Calculated properties

HSE06 run on IrSr3LiO6 (space group C2/c, no. 15) finished: calculated direct gap Eg^dir = 1.60 eV